r2SCAN predicts that oxygen vacancy near the SiO<sub>2</sub>/Si(001) interface (5.3 Å into the a-SiO<sub>2</sub> from interface 1) (remark: one site in one model; shallow levels aren't counted) has a thermodynamically stable charge state across the entire band gap of Si of 0.00 e.
TASK gives an O vacancy with added 2 F near the interface of HfO2/SiO2 on Si(001) (model 2) (0.0 Å into the Si from interface 1, the upper (001) face of Si against SiO2) (remark: one site in one model; shallow levels aren't counted) a thermodynamically stable charge state across the entire band gap of Si of 0.00 e.
TASK predicts that Si on Hf's site near the interface of HfO2 on Si(001) (depth 2.4 Å in a-HfO<sub>2</sub> from interface 2, the lower face of Si(001), with 7 O nearest neighbours) (remark: one site in one model; shallow levels aren't counted) has a thermodynamically stable charge state across the entire band gap of Si of 0.00 e.